{"formula": "Hg2SnSiP4", "sg": "I-4", "case": "interstitial Hg", "xc": "r²SCAN", "remark": "with the framework broken", "binding energy of a single interstitial Hg atom [eV]": -2.66}